Calculated properties

Compound, Symmetry, Functional, Result
monoclinic ordered InAs₀.₂₅P₀.₂₅Sb₀.₅, #6, GGA-PBE, mean distance from As to its 4 nearest neighbours 2.696 Å; mean distance from P to its 4 nearest neighbours 2.626 Å
monoclinic Ga₃In₃As₂Sb₄, #8, GGA-PBE, mean distance from As to its 4 nearest neighbours 2.611 Å
monoclinic ordered In₀.₁₂₅Ga₀.₅Al₀.₃₇₅Sb₀.₅As₀.₅, #6, GGA-PBEsol, mean distance from As to its 4 nearest neighbours 2.517 Å; mean distance from Sb to its 4 nearest neighbours 2.642 Å
monoclinic ordered AlAs₀.₅P₀.₂₅Sb₀.₂₅, #6, GGA-PBE, mean distance from As to its 4 nearest neighbours 2.492 Å; mean distance from P to its 4 nearest neighbours 2.426 Å
triclinic ZnCdAsPS₆, #1, PBE+D3(BJ), mean distance from As to its 4 nearest neighbours 2.219 Å
orthorhombic AsPV₂O₈, #38, GGA-PBE, mean distance from As to its 4 nearest neighbours 1.731 Å
Al6AsP2Sb3, Cm, GGA-PBE, mean distance from As to its 4 nearest neighbours 2.543 Å; mean distance from P to its 4 nearest neighbours 2.459 Å